DFT results

Compound & Space group & Case & Theory & Remark & Result \\
\hline
tetragonal PtRhCuAl3 & I4/mmm & - & r²SCAN+SOC & - & N(E) within ~0.4 eV of EF 0.366 states/eV per atom \\
cubic HfGe & Fm-3m & - & WC & - & N(E) within ~0.4 eV of EF 0.275 states/eV per atom \\
monoclinic CrCo2Ni2 & C2/m & - & PBEsol+SOC & doubtful & N(E) within ~0.4 eV of EF 1.362 states/eV per atom; largest local spin magnetic moment μ_spin 1.377 μB; magnitude of the largest atomic orbital magnetic moment 0.070 μB \\
orthorhombic YNi2Ge2 & Fmmm & - & DFT-LDA & - & N(E) within ~0.4 eV of EF 0.685 states/eV per atom \\
tetragonal Sc2MnNiAu8 & I4/mmm & - & AM05 & - & N(E) within ~0.4 eV of EF 0.552 states/eV per atom; spin polarisation near the Fermi level -10.95 %; largest local spin magnetic moment μ_spin 4.038 μB \\
trigonal phosphorus & P-3m1 & - & HSE06+D3(BJ) & doubtful: it relaxed to a cell whose proportions differ from the given one's by over 8% & N(E) within ~0.4 eV of EF 0.139 states/eV per atom \\
CrRh2Sn & I4/mmm & +2% uniaxial strain along [110] & r2SCAN meta-GGA & - & N(E) within ~0.4 eV of EF 0.551 states/eV per atom; maximum phonon frequency at Γ (simulation cell) 241.7 cm⁻¹; largest local spin magnetic moment μ_spin 3.269 μB; energy relative to the unstrained structure 4.142 meV atom⁻¹; uniaxial stress σ (positive in tension) 3.968 GPa \\
orthorhombic Ba2Mg2AlGa5 & C222 & - & DFT-LDA & - & N(E) within ~0.4 eV of EF 0.354 states/eV per atom; formation energy referenced to the I-4m2 phases of BaMgGa3 and BaMgAl3 -21.81 meV atom⁻¹ \\
monoclinic InTaSe4 & P2/c & uniaxial strain ∥ [100]: -1% & MS2 & - & N(E) within ~0.4 eV of EF 0.162 states/eV per atom \\
SrCaSb4 & P-1 & -1% biaxial strain in the (001) plane & r²SCAN+rVV10 & - & N(E) within ~0.4 eV of EF 0.247 states/eV per atom; energy relative to the unstrained structure 1.548 meV atom⁻¹; average of the two in-plane principal stresses (tension taken as positive) -0.893 GPa \\
monoclinic Ag3Cd2BiO6 & C2/m & -3% equibiaxial strain in (010), other strain components zero & DFT-LDA & - & N(E) within ~0.4 eV of EF 0.221 states/eV per atom; energy relative to the unstrained structure 28.41 meV atom⁻¹; average of the two in-plane principal stresses (tension taken as positive) -10.69 GPa \\
hexagonal MoPt3 & P63/mmc & - & GGA-PBEsol & - & N(E) within ~0.4 eV of EF 0.812 states/eV per atom \\
rhombohedral ZnAu & R-3m & (4,4) superlattice & HSE06 hybrid DFT & - & N(E) within ~0.4 eV of EF 0.263 states/eV per atom \\
TaNb3Cr8 & P-4m2 & - & r2SCAN meta-GGA & - & N(E) within ~0.4 eV of EF 1.008 states/eV per atom; maximum phonon frequency at Γ (simulation cell) 410.7 cm⁻¹; formation energy referenced to the Fd-3m phases of TaCr2 and NbCr2 -0.057 meV atom⁻¹ \\
monoclinic MgHf2In & C2/m & - & GGA-PBEsol & - & N(E) within ~0.4 eV of EF 0.824 states/eV per atom; maximum phonon frequency at Γ (simulation cell) 271.0 cm⁻¹ \\
orthorhombic Fe3CoNi & Cmcm & - & HSE06 hybrid DFT & doubtful: it relaxed to a cell whose proportions differ from the given one's by over 8% & N(E) within ~0.4 eV of EF 0.276 states/eV per atom; spin polarisation near the Fermi level -20.92 %; largest local spin magnetic moment μ_spin 3.195 μB; formation energy referenced to the Fmmm phases of Fe3Co2 and Fe3Ni2 25.50 meV atom⁻¹ \\